First-principles data

chalcopyrite CuBSe2
functional: PET-OMat-S (machine-learned potential)
lowest zone-center optical phonon frequency (negative if imaginary): 70.40 cm-1